An O atom (bonded to 3 Ga; 2.71 Å from the defect) at an O vacancy holding one H (charge -1; as H on metal; the missing O was bonded to 1 In, 1 Ga and 1 Zn; nearest metals Ga at 1.8 Å, Zn at 1.9 Å, In at 2.6 Å, Ga at 2.8 Å and Ga at 3.4 Å) in low-density amorphous InGaZnO4 (5.53 g/cm³) was studied in LAK on r2SCAN geometries (remark: such values missed their lab check; a learned potential made the glass; metals trap two of the electrons, and in HSE06 such forms are almost never as stable as charge +1), where its quadrupole coupling C_Q of ¹⁷O equals 4.79 MHz.